DFT results

trigonal ordered MoSTe0.5Se0.5 [P3m1], +0.5% uniaxial strain along [11-20]; rev-vdW-DF2; energy relative to the unstrained cell 0.232 meV/atom; uniaxial stress, positive in tension 0.849 GPa
rhombohedral Cs2FCl [R-3m], +2.4% biaxial strain in the (0001) plane; PBE+D3; energy relative to the unstrained cell 2.568 meV/atom; mean in-plane stress, positive in tension 0.464 GPa